Q: What does r²SCAN+U give for CsV3[BP2O8(OH)2]2·2H2O (C2/m)?
A: The average volume per atom is 10 A^3/atom.